optB88-vdW//r²SCAN+rVV10 run on Si0.5Ge0.5(100)-(2×1), with one H on each dimer atom, reaction PH3 → PH2* + H* (opening one of the surface's Si-Ge bonds), 1.22 nm² cell (remark: r2SCAN+rVV10 missed its lab check on barriers; one random arrangement of the alloy) finished: E_a from the adsorbed state = 1.53 eV, ΔE‡ relative to the separated reactants = 1.24 eV
r²SCAN+rVV10 run on Si(100)-(2×1), with one H on each dimer atom, etch step (*Si)2(*SiH)SiH + HCl(g) → (*Si)(*SiH)SiHCl + *SiH (HCl breaking the Si-Si back bond; biaxially strained by +2%), 1.23 nm² cell (remark: this method missed its lab check on barriers) finished: energy barrier from the adsorbed reactants to the transition state = 1.26 eV, saddle-point energy relative to the separated-reactant asymptote = 1.07 eV, E_a,rev = 1.38 eV, overall barrier height (largest energy of any state relative to any preceding state) = 1.26 eV
r²SCAN+rVV10 run on Mo(110) with 0.9 O/nm² on the terrace, etch step *MoO2 + *O → MoO3(g) (the Mo is an adatom, and takes O from the terrace), 1.12 nm² cell (remark: not checked against measurements) finished: reaction barrier = 1.08 eV, reverse barrier from an intermediate = 0.65 eV, effective barrier including desorption, defined as the largest rise from any state to a later state = 7.58 eV
ωB97M-V//r²SCAN+rVV10 run on hydroxylated (101) surface of α-cristobalite SiO2, 4.9 OH nm⁻², all single silanols, reaction O-H* + SiMe3(NMe2) + NH3 → O-SiMe3* + HNMe2 + NH3 (first ligand exchange), 1.63 nm² cell (remark: r2SCAN+rVV10 missed its lab check on barriers; the saddle covers only part of the step) finished: activation barrier from the adsorbed state = 0.75 eV, ΔE_TS with reactants at infinite separation as reference = -0.79 eV, E_b,rev referenced to the adsorbed products = 1.31 eV, energetic span of the reaction path, desorption included (largest rise from any state to a later one) = 1.19 eV
r²SCAN+rVV10 run on stepped H-terminated 4H-SiC(000-1) surface with bilayer-high steps, reaction CH3(g) + H* → CH4(g) (abstraction by a radical) at a surface Si atom at a step's edge, 2.62 nm² cell (remark: this method missed its lab check on barriers) finished: activation barrier from the adsorbed state = 0.19 eV, ΔE_TS with reactants at infinite separation as reference = 0.07 eV, E_b,rev referenced to the adsorbed products = 1.00 eV, energetic span of the reaction path, desorption included (largest rise from any state to a later one) = 0.19 eV
r²SCAN+rVV10 run on Cu(100) with 1.0 Cl/nm² on the terrace, etch step *Cu + *Cl → CuCl(g) (the Cu is an adatom, and takes Cl from the terrace), 1.01 nm² cell (remark: not checked against measurements; a higher saddle may lie on the way) finished: reaction barrier = 0.23 eV, reverse barrier height referenced to the adsorbed products = 0.08 eV, effective barrier including desorption, defined as the largest rise from any state to a later state = 3.40 eV
RPBE//r²SCAN+rVV10 run on β-Si3N4(0001) with 6.0 NH2 and 6.0 NH per nm², reaction N-H* + SiI4 → N-SiI3* + HI (first ligand exchange), 1.50 nm² cell (remark: r2SCAN+rVV10 missed its lab check on barriers; a lower path may exist) finished: activation barrier from the adsorbed state = 1.61 eV, ΔE_TS with reactants at infinite separation as reference = 1.86 eV, E_b,rev referenced to the adsorbed products = 1.08 eV, energetic span of the reaction path, desorption included (largest rise from any state to a later one) = 1.86 eV
rev-vdW-DF2//r²SCAN+rVV10 run on bare tungsten(110), reaction MoOCl4 → MoOCl3* + Cl* at a full inhibitor layer of acetic acid (bound by AcOH → C2H3O2* + ½ H2; 7.4 per nm²), less one molecule per cell,, 1.48 nm² cell (remark: not checked against measurements; the adsorbed precursor is ionized, so this holds only at about one per cell; the inhibitors move aside, over an unknown barrier; the top may be a constrained point on the way into the layer) finished: E_a from the adsorbed state = 1.60 eV
ωB97M-V//r²SCAN+rVV10 run on otherwise uncovered (11-20) surface of GaN, reaction NH3(g) + C2H5* → NH2* + C2H6(g) (exchange with a surface group; the molecule's H atom bonds to the surface group's C atom, and the rest of the molecule stays on the surface) at a surface Ga atom, a neighbouring N bears H, 1.14 nm² cell (remark: not checked against measurements) finished: activation barrier from the adsorbed state = 2.00 eV, ΔE_TS with reactants at infinite separation as reference = 0.56 eV, E_b,rev referenced to the adsorbed products = 1.42 eV
RPBE//r²SCAN+rVV10 run on clean GaAs(001)-β2(2×4), reaction H2O(g) → OH* + H* (dissociative adsorption) at the two atoms of one dimer (bare As and bare As), the dimer is a top one, 2.55 nm² cell (remark: r2SCAN+rVV10 missed its lab check on barriers) finished: activation barrier from the adsorbed state = 2.52 eV, ΔE_TS with reactants at infinite separation as reference = 2.23 eV, E_a,rev = 0.78 eV
r²SCAN+rVV10 run on hydroxylated monoclinic HfO2(-111), with 2.3 terminal OH and 2.3 bridging OH per nm², reaction O-H* + SiMe3(NMe2) → O-SiMe3* + HNMe2 (SiMe3(NMe2) = (dimethylamino)trimethylsilane), 1.31 nm² cell (remark: this method missed its lab check on barriers; the adsorbed and transition states count from slightly different forms of the surface; the reference surface relaxed to a lower form) finished: E_a from the adsorbed state = 0.81 eV
HSE06-D3(BJ)//r²SCAN+rVV10 run on amorphous TiO2 film surface with an areal OH density of 4.1/nm², reaction Mo(MeCp)(CO)2(NO) → Mo(CO)2(NO)* + MeCp* (Mo(MeCp)(CO)2(NO) = dicarbonyl(methylcyclopentadienyl)(nitrosyl)molybdenum), 1.46 nm² cell (remark: r2SCAN+rVV10 missed its lab check on barriers; a lower path may exist; one patch of a glass that a learned potential made; the saddle may be that of another motion) finished: E_a from the adsorbed state = 2.00 eV, ΔE‡ relative to the separated reactants = 0.80 eV
optB88-vdW//r²SCAN+rVV10 run on amorphous Al2O3 film surface with an areal OH density of 7.2/nm², reaction SiMe2(tBu)(NMe2) → SiMe2(tBu)* + NMe2* (SiMe2(tBu)(NMe2) = (tert-butyl)(dimethylamino)dimethylsilane), 1.11 nm² cell (remark: r2SCAN+rVV10 missed its lab check on barriers; a lower path may exist; one patch of a glass that a learned potential made; other bonds change too; the slab has a lower form) finished: E_a from the adsorbed state = 2.06 eV, ΔE‡ relative to the separated reactants = 0.81 eV
RPBE//r²SCAN+rVV10 run on Cl-terminated Ge(100)-(2×1), one Cl per dimer atom, etch step (*Ge)2GeCl2 + Cl2(g) → (*Ge)GeCl3 + *GeCl (Cl2 breaking the Ge-Ge back bond; once the site has reacted with 1 Cl2), 1.28 nm² cell (remark: r2SCAN+rVV10 missed its lab check on barriers; a lower path may exist; includes the strain of a crowded layer) finished: intrinsic activation energy (relative to the adsorbed reactant) = 0.83 eV, saddle-point energy relative to the separated reactants = 0.99 eV, reverse reaction barrier = 2.12 eV, highest overall barrier between any state and a later state on the energy profile = 0.99 eV
rev-vdW-DF2//r²SCAN+rVV10 run on Al0.5Ga0.5As(110) surface without adsorbates, reaction PH3(g) → PH2* + H* (dissociative adsorption; PH2 goes to the Ga atom and H to the As atom) at two bonded surface atoms (bare Ga and bare As), 1.36 nm² cell (remark: r2SCAN+rVV10 missed its lab check on barriers; one random arrangement of the alloy) finished: activation barrier from the adsorbed state = 1.37 eV, ΔE_TS with reactants at infinite separation as reference = 0.69 eV, E_a,rev = 1.08 eV
r²SCAN+rVV10 run on bare NiSi(010), in the setting Pnma, whose b is the shortest axis, etch step XeF2(g) → 2 F (each on 1 Si) + Xe (on 1 Ni) (XeF2 breaking its Xe-F bond), 1.13 nm² cell (remark: not checked against measurements; no saddle was found; the surface is metastable, as it has a lower form) finished: E_a from the initial state of the path = 0.00 eV
RPBE//r²SCAN+rVV10 run on bare AlN(10-10), etch step *NH + HBr(g) → Br (on 1 Al) + *NH-H (HBr splitting its H-Br bond; once the site has reacted with 1 HBr), 0.93 nm² cell (remark: not checked against measurements) finished: energy barrier from the adsorbed reactants to the transition state = 0.48 eV, saddle-point energy relative to the separated-reactant asymptote = 0.25 eV, E_a,rev = 1.93 eV
optB88-vdW//r²SCAN+rVV10 run on bare TiN(100), reaction AlHMe2 → C2H6Al* + H* (by C-H scission, on the surface's metal atoms; AlHMe2 = hydridodimethylaluminium), 1.16 nm² cell (remark: r2SCAN+rVV10 missed its lab check on barriers) finished: E_a from the adsorbed state = 1.84 eV, ΔE‡ relative to the separated reactants = -0.47 eV
rev-vdW-DF2//r²SCAN+rVV10 run on InAs(110) surface without adsorbates, reaction Bi (adatom) + As (top layer) → Bi (top layer) + As (adatom) (an adatom's exchange into the top layer), 1.57 nm² cell (remark: not checked against measurements; a lower path may exist) finished: energy barrier = 0.99 eV, E_a,rev = 0.44 eV
r²SCAN+rVV10 run on porous OSG (SiCOH) with CH3/Si = 2/3 (Si27C18O45H54 cell), reaction Si-CH3 + NH3 → Si-NH2 + CH4 of one molecule with one Si-CH3 bond, at the bond with the lowest transition state found (remark: barely checked against measurements; the glass is a bond-switching model; probably about 0.2 eV too low, to judge by coupled cluster on molecules) finished: energy barrier relative to the most stable pre-reaction complex at the bond = 2.32 eV